Formula	Case	Method	Remark	Quadrupole coupling C_Q of ⁶⁷Zn [MHz]
glassy InGaZnO4	Zn atom (bonded to 4 O; 3.46 Å from the defect) at interstitial H (charge +1; as a hydroxyl; nearest metals Zn at 2.4 Å, In at 2.7 Å, In at 2.9 Å, Zn at 2.9 Å and In at 2.9 Å)	LAK on r2SCAN geometries	such values missed their lab check; a learned potential made the glass; includes a lasting rearrangement of the glass	18.9